Calculated properties

Within r2SCAN+U, the random-alloy phase of SrMo₀.₇₅Ru₀.₂₅O₃ in P4/mmm is found to have a mean nearest-neighbor Mo–O bond distance of 2.02 Å and a mean nearest-neighbor Ru–O bond distance of 2.00 Å.
A neutral missing S atom (v_S) in Sc₂SiS in Cmcm (at the S-rich extreme) was studied in DFT (r2SCAN), where its formation energy before relaxation equals 4.68 eV and its variation of the total magnetic moment equals 0.0 Bohr magnetons.
A P-on-Al antisite defect (P_Al) in InAl₃P₄ in P4̄3m was studied in hybrid DFT (HSE06), where its zero-phonon line for hole capture in charge state +1 equals 1.26 eV, its dFC (hole capture, initial charge state +1) equals 0.32 eV, its mean phonon energy ħω for hole capture at q = +1 equals 40 meV, its Huang–Rhys factor S (lower bound, hole capture, q = +1) equals 8.0, its classical hole capture barrier (q = +1) equals 0.71 eV and its vertical emission energy for radiative hole capture by the +1 state equals 0.95 eV.
MgAl₂S₄(110) in Pnma (terminated by AlS₄ over Mg, from the bulk band edges) was studied in DFT (r2SCAN), where its ionization energy equals 7.49 eV.
Interstitial H diffusion in tetragonal ZrO₂ in P4₂/nmc (-1 charge state) was studied in DFT (r2SCAN), where its migration barrier for 3D diffusion equals 1.12 eV.
Within r2SCAN with HSE06 band edges, Nb incorporated on the Zr sublattice (Nb_Zr) in Pb₅ZrTi₄O₁₅ in Cmm2 (remark: further charges may be stable) is found to have a no. of unpaired e⁻ (charge +1) of 0.00 and a no. of unpaired e⁻ (charge 0) of 1.
Within r2SCAN+rVV10, Er₆CoBr₁₀(010) in P1̄ (terminated by Br over Br and Er) is found to have an E_surf of 0.21 J/m^2.
Within r2SCAN+rVV10 with HSE06 band edges, a missing Sb atom (v_Sb) in Ca₂Sb in I4/mmm (Δμ at the growth limit of lowest defect ΔHf) (remark: further charges may be stable) is found to have a formation energy (EF = Eg/2) of 0.78 eV.